{"compound": "Ba₂H₆Ru", "space_group": "Fm3̄m", "method": "DFT-r2SCAN", "electron polaron mass [m_0]": 3.6}
{"compound": "CoSbS", "space_group": "P213", "method": "DFT-r2SCAN", "electron polaron mass [m_0]": 3.4}
{"compound": "AlCa₂O₆Ta", "space_group": "P2₁/c", "method": "DFT-r2SCAN", "electron polaron mass [m_0]": 4.7}
{"compound": "double perovskite tricalcium tungstate", "method": "DFT-r2SCAN", "electron polaron mass [m_0]": 2.9}